| Crystal | Symmetry | Case | Theory | Remark | Result |
|---|---|---|---|---|---|
| α-Al$_2$O$_3$ | R$\bar{3}$c | vanadium incorporated on the aluminum sublattice, charge 0, spin 1, about C3 symmetry, nucleus: Al with 6 O at 1.85 to 1.97 Å, 3.52 Å from the atom with the most spin, mean of 6 alike | PBEsol on HSE06 geometries | the isotropic part lacks core polarization | isotropic ²⁷Al hyperfine coupling a 4.89 MHz; axial ²⁷Al hyperfine coupling b (A∥ = a + 2b) 0.65 MHz |
| pristine ruthenium (0001) substrate | - | surface Ru atom (bonded to 9 Ru, and to Ni of the adsorbate; level with the adsorbate-free surface's top heavy atom; one of 2 alike) beside intact adsorbed NiCp2, adsorbed at an areal density of 0.99/nm² | r²SCAN+rVV10 | partly dissociated, with a bond stretched by over 18% | shortest bond length Ru-Ru 2.56 Å; longest bond length Ru-Ru 2.92 Å; bond length Ru-Ni (to the adsorbate) 2.35 Å |